gas-phase reaction Si(CH3)3(N(CH3)2) + Si(O)(OSiH3)3 → Si(CH3)3(N(CH2)(CH3)) + Si(OH)(OSiH3)3, second reactant: a molecular model of a non-bridging oxygen, which is an Si-O radical; surface modeled: silica | ωB97X-D3(BJ) | reaction entropy at 298 K and 1 bar: 0.8 J/(mol K) | zero-point contribution to the reaction enthalpy: -4.8 kJ/mol
the gas-phase dissociative ionization e⁻ + SnMe(SiH3) → SnMe + SiH3⁺ + 2 e⁻ | PBE0-D3(BJ)//ωB97X-D3(BJ) (remark: not checked against measurements) | thermochemical threshold energy at 0 K: 10.39 eV
zinc-blende Al₀.₇₅Sc₀.₂₅N co-doped with 2.08% Mg on the cation sublattice and 2.08% O on the anion sublattice, no applied stress, one SQS realization with cell contents Al₃₅Sc₁₂MgN₄₇O | HSE06 on r²SCAN+rVV10 geometries (remark: this method missed its lab check) | calculated band gap (counting any defect levels): 4.02 eV
β-Ga2O3 in C2/m, As on O's site, on the O site with 3 Ga neighbours at a mean 1.91 Å, net spin 0 μB at charge +1 and 1 μB at charge 0, in a metastable form at charge +1 | DD-r²SCAN (remark: a lower electronic state was found; one charge is never the lowest (negative U); one vibration describes it poorly; the host also self-traps holes; such values missed their lab check) | emission width at 0 K (hole capture at charge 0): 0.40 eV
silicon in Fd3̄m, Sc substituting for Si at an intrinsic stacking fault (ISF) on (111), charge state -1 | HSE06 on r²SCAN geometries (VASP) (remark: not checked against measurements) | segregation energy (on the site nearest the fault plane, negative if bound): -0.154 eV
CH₄ adsorption complex on Si₀.₅Ge₀.₅(100)-(2x1) at an chlorine coverage of one atom per dimer atom, undissociated, 0.82 molecules/nm² | rev-vdW-DF2//r²SCAN+rVV10 (remark: not checked against measurements; one random arrangement of the alloy) | adsorption energy (negative if bound): -0.10 eV
a-In–Ga–Zn–O with cation ratio In:Ga:Zn = 2:2:1, Zn atom (bonded to 5 O at 1.96 to 2.11 Å), sample 3, generated by quenching, no defect introduced | HSE06 on r²SCAN geometries (remark: such values missed their lab check; a learned potential made the glass) | quadrupole coupling C_Q of ⁶⁷Zn: 30.1 MHz
w-AlN:In with In at 16.7% of cation sites, (0001) monodomain film, in-plane biaxial strain +2%, a single quasi-random Al₄₀In₈N₄₈ configuration | r²SCAN+rVV10 (remark: this method missed its lab check) | piezoelectric constant d33,f of a clamped film (along its normal): 5.60 pm/V